According to ωB97M-V//ωB97X-D3(BJ), gaseous TeEtCl (name: chloro(ethyl)tellurium) has a Te 5p contribution to the orbital occupied by the extra electron at the optimized anion geometry of 69 %, a Cl 3p contribution to the orbital occupied by the extra electron at the optimized anion geometry of 25 % and an RMS radius of the excess-electron orbital in the relaxed anion of 2.1 Å.
At the ωB97M-V//ωB97X-D3(BJ) level, gaseous TeOBr (name: bromooxotellurium) (remark: a ground state's spin is unsure) shows a Te 5p contribution to the orbital occupied by the extra electron at the optimized anion geometry of 56 %, an O 2p contribution to the orbital occupied by the extra electron at the optimized anion geometry of 38 % and an RMS radius of the excess-electron orbital in the relaxed anion of 1.8 Å.